alpha-tin (Fd-3m, cubic) by MACE-MPA-0 (machine-learned potential) -> empirically estimated Vickers hardness 1.617 GPa, polycrystalline longitudinal sound velocity 3.027 km/s, polycrystalline transverse sound velocity 1.395 km/s, Debye characteristic temperature from elastic data 141.9 K; vs lab value: Debye temperature = 210 K (gray); Sn (I41/amd): Vickers hardness = 5 kgf/mm² (typical value), longitudinal speed of sound = 3.32 km/s (293 K, isotropic solid), transverse speed of sound = 1.61 km/s